DFT results

zirconium tin oxide (Zr₂SnO₆) in #136 by r²SCAN => shear modulus 97 GPa, Young's modulus 252 GPa
CuInTiS4 in Imma by r²SCAN => shear modulus 36 GPa, Young's modulus 95 GPa
platinum gallium germanide (Pt₂GaGe₃) in #224 by r²SCAN => shear modulus 25 GPa, Young's modulus 71 GPa
Sn₂AsTe in #166 by r²SCAN+rVV10 => shear modulus 16 GPa, Young's modulus 43 GPa
Sm2Ti2O7 in Fd-3m by r²SCAN => shear modulus 107 GPa, Young's modulus 274 GPa
Sm₂SiO₄(SeO₄) in #2 by r²SCAN+rVV10 => shear modulus 56 GPa, Young's modulus 147 GPa
magnesium tungsten nitride (Mg₃WN₄) in #31 by r²SCAN+rVV10 => shear modulus 61 GPa, Young's modulus 158 GPa
NaMgAlH6 in P-31c by r²SCAN => shear modulus 20 GPa, Young's modulus 50 GPa